Computed values

cubic ZrPtGe (F-43m), at 3 GPa / LDA (VWN)+SOC / calculated energy band gap 1.06 eV